compound  method  remark  reaction energy for separately adsorbed reactants and products [eV]
NO* dissociation to N* and O* on the Al-terminated NiAl(100) surface  RPBE//rev-vdW-DF2  not checked against measurements  -2.63
CH$_2$CH(CH$_2$)O + O → CH$_2$CH(CH)O + OH reaction with all species adsorbed on Ir(100)  RPBE//rev-vdW-DF2  not checked against measurements  -0.06